1. Lu2STh (space group R-3m), temperature: 1200: PET-MAD mean αL (300–1200 K) from uMLIP molecular dynamics 10.6 ppm/K, largest minus smallest linear CTE along the crystallographic axes (300 to 1200 K, molecular dynamics with a foundation potential) 2.1 ppm/K
2. NaLaS2 (sodium lanthanum sulfide) (space group Fd-3m), temperature: 1200: PET-MAD, by classical dynamics mean αL (300–1200 K) from uMLIP molecular dynamics 20.5 ppm/K
3. Ca4P6Rh6Tl (space group Im-3m), temperature: 1200: PET-MAD mean αL (300–1200 K) from uMLIP molecular dynamics 14.3 ppm/K, largest minus smallest linear CTE along the crystallographic axes (300 to 1200 K, molecular dynamics with a foundation potential) 0.0 ppm/K